First-principles data

- O2 coadsorbed with acac on Ru(10-15) (acac preadsorbed at 1.8 nm⁻²), 1.69 nm² cell, acac: acetylacetonate: rev-vdW-DF2 (remark: an adsorbed state may be short-lived; only a state on top of the layer, and a chemisorbed one may have been missed; it may split as it lands) d_O–O of the adsorbed species 1.24 Å